{"formula": "BaAu2GaAl", "sg": "P4/nmm", "case": "(1 0 0) slab, 9.2 Å film", "xc": "r²SCAN+SOC", "mean density of states in a window of roughly ±0.2 eV centred on E_F [states/eV per atom]": 0.632}
{"formula": "Ca5PdAg4", "sg": "P4/mmm", "case": "(1 1 0) slab, 5.1 Å film", "xc": "HSE06", "mean density of states in a window of roughly ±0.2 eV centred on E_F [states/eV per atom]": 0.438}
{"formula": "RuRh3", "case": "film, in (100) orientation,, about 8 Å thick, with Co for the outermost Ru", "xc": "PBEsol", "mean density of states in a window of roughly ±0.2 eV centred on E_F [states/eV per atom]": 1.611, "spin polarization near the Fermi level [%]": -15.90, "highest spin moment of any atom [μB]": 1.884}
{"formula": "Zr2TiN", "sg": "P63/mmc", "case": "(10-10) surface, 11.0 Å film", "xc": "LDA", "mean density of states in a window of roughly ±0.2 eV centred on E_F [states/eV per atom]": 1.311}